At the DFT-PBEsol level, monoclinic ordered Sr<sub>0.5</sub>Ca<sub>1.5</sub>CdO<sub>3</sub> (space group C2) shows an isotropic aggregate V<sub>S</sub> of 3.422 km s⁻¹ and an elastic Debye temperature θ<sub>D</sub> of 472.9 K.
According to DFT (r2SCAN), tetragonal Sc<sub>2</sub>Pt<sub>2</sub>BiSb (scandium platinum bismuth antimonide) (space group P-4m2) has an isotropic aggregate V<sub>S</sub> of 2.293 km s⁻¹ and an elastic Debye temperature θ<sub>D</sub> of 271.8 K.
According to PET-OMat-S+D3(BJ) (machine-learned potential), monoclinic HgMgSSe<sub>2</sub>Zn (space group Cc) has an isotropic aggregate V<sub>S</sub> of 1.820 km s⁻¹ and an elastic Debye temperature θ<sub>D</sub> of 209.7 K.
According to hybrid DFT (HSE06), trigonal Mn<sub>5</sub>Ge (manganese germanide) (space group P-3m1) has an isotropic aggregate V<sub>S</sub> of 2.272 km s⁻¹ and an elastic Debye temperature θ<sub>D</sub> of 294.8 K.
At the rVV10 level, CaPb2Br5Cl (space group Cm) shows an isotropic aggregate V<sub>S</sub> of 1.339 km s⁻¹ and an elastic Debye temperature θ<sub>D</sub> of 139.5 K.
At the MACE-MPA-0 (machine-learned potential) level, cubic Ni-Pd-In compound Ni<sub>3</sub>PdIn<sub>8</sub> (space group Pm-3m) shows an isotropic aggregate V<sub>S</sub> of 2.006 km s⁻¹ and an elastic Debye temperature θ<sub>D</sub> of 242.1 K.
At the MACE-MPA-0 (machine-learned potential) level, W2Ni6Mg3Zn (space group I4mm) shows an isotropic aggregate V<sub>S</sub> of 2.541 km s⁻¹ and an elastic Debye temperature θ<sub>D</sub> of 354.7 K.
According to DFT-PBEsol, orthorhombic Cu<sub>2</sub>O<sub>3</sub>Si (space group Cmc2<sub>1</sub>) has an isotropic aggregate V<sub>S</sub> of 1.956 km s⁻¹ and an elastic Debye temperature θ<sub>D</sub> of 276.1 K.
At the DFT (r2SCAN) level, InGa2Al2As5 (space group I-4m2) shows an isotropic aggregate V<sub>S</sub> of 2.942 km s⁻¹ and an elastic Debye temperature θ<sub>D</sub> of 338.0 K.
According to PET-OMAD-S+D3(BJ) (machine-learned potential), triclinic ordered AuSeBr<sub>0.25</sub>Cl<sub>0.75</sub> (space group P1) has an isotropic aggregate V<sub>S</sub> of 1.169 km s⁻¹ and an elastic Debye temperature θ<sub>D</sub> of 135.0 K.
According to DFT-PBEsol, tetragonal BiIn<sub>4</sub>Sb<sub>2</sub>Se (space group I-42m) has an isotropic aggregate V<sub>S</sub> of 1.336 km s⁻¹ and an elastic Debye temperature θ<sub>D</sub> of 136.9 K.
According to DFT-PBEsol, orthorhombic Fr<sub>2</sub>S<sub>3</sub> (francium sulfide) (space group Cmc2<sub>1</sub>) has an isotropic aggregate V<sub>S</sub> of 1.069 km s⁻¹ and an elastic Debye temperature θ<sub>D</sub> of 108.8 K.
According to EAM (force field), orthorhombic Ni-Au-Ag compound Ni<sub>5</sub>AuAg<sub>2</sub> (space group Fmm2) has an isotropic aggregate V<sub>S</sub> of 1.644 km s⁻¹ and an elastic Debye temperature θ<sub>D</sub> of 231.8 K.
At the DFT (r2SCAN) level, tetragonal ordered GaP<sub>0.8</sub>As<sub>0.2</sub> (space group I-4m2) shows an isotropic aggregate V<sub>S</sub> of 3.594 km s⁻¹ and an elastic Debye temperature θ<sub>D</sub> of 431.4 K.
According to hybrid DFT (HSE06), orthorhombic AsGaOZn (space group Pca2<sub>1</sub>) has an isotropic aggregate V<sub>S</sub> of 2.756 km s⁻¹ and an elastic Debye temperature θ<sub>D</sub> of 358.1 K.
According to DFT-PBEsol, CsKCd2Cl4Br2 (space group I4/mmm) has an isotropic aggregate V<sub>S</sub> of 1.902 km s⁻¹ and an elastic Debye temperature θ<sub>D</sub> of 205.4 K.